DFT results

We ran r2SCAN on Zr2Ti (space group I4/mmm) and found that its (ρλ)_c is 7.320 10⁻¹⁶ Ω m².